formula & symmetry & case & theory & remark & highest-frequency Γ mode without LO–TO splitting [cm-1] \\
\hline
SnGe & F-43m & - & PBE & without LO-TO splitting & 219 \\
ordered CdSe$_{0.5}$Te$_{0.5}$ & R3m & under biaxial strain of -1.2% in the (0001) plane & bond-order (force field) & without LO-TO splitting & 218 \\
ordered In$_{0.8}$Al$_{0.2}$Sb & R3m & - & PET-MAD-S 1.6+D3(BJ) (machine-learned potential) & without LO-TO splitting & 313 \\
AlBNSb & P-6m2 & on the lattice of AlBNAs & PET-MAD-S 1.6+D3(BJ) (machine-learned potential) & doubtful: it relaxed to a cell whose proportions differ from the given one's by over 8%; without LO-TO splitting & 1169 \\